* α-cristobalite SiO2(101) with a single-silanol density of 4.9 nm⁻², band of the bend of CH bonded to two C and Zr (the 6th highest in wavenumber of 6 such; 3 modes per cell) at the reacting site after the step O-SiMe3* + ZrCp(NMe2)3 → O-Zr(C5H5)(NMe2)2* + SiMe3(NMe2) (earlier: SiMe3(NMe2) binds at O-H and loses NMe2 as HNMe2), 1.6 nm² cell: rev-vdW-DF2 (remark: such values missed their lab check in r2SCAN+rVV10; the product may have lower forms) intensity-weighted band centre (harmonic) 787 cm^-1